Computed values

Calculations on the Na–Al complex (Na$_{i}$–Al$_{Si}$) in alpha-quartz silica (charge -1, spin 1/2, about C1 symmetry, nucleus: O with 2 Si at 1.59 to 1.71 Å, 1.71 Å from the atom with the most spin) with r2SCAN on HSE06 geometries (remark: this charge is never the stable one; in a test radical the isotropic part was over 25% off the all-electron value) yield an isotropic part of the ¹⁷O hyperfine tensor of -151 MHz and an electron–nuclear dipolar coupling constant T for ¹⁷O (A∥ = A$_{iso}$ + 2T) of -14.9 MHz.

With ωB97X-D3(BJ), we obtain for the reactant complex of the gas-phase ligand exchange Ir(Me-amd)(CO)2 + AlCl3 → IrCl(CO)2 + Al(Me-amd)Cl2 (singlet; Me-amd: N,N'-dimethylacetamidinate) an interatomic distance R(Ir-N) for the bond cleaved during the reaction of 2.09 Å, a Mayer bond order of the reaction's scissile Ir–N bond of 0.89, an interatomic distance R(Al-Cl) for the bond cleaved during the reaction of 2.12 Å, a Mayer bond order of the reaction's scissile Al–Cl bond of 1.10, an Ir–Cl distance (bond formed in the reaction) of 3.50 Å and a MBO(Ir–Cl) for the bond formed during the reaction of 0.05.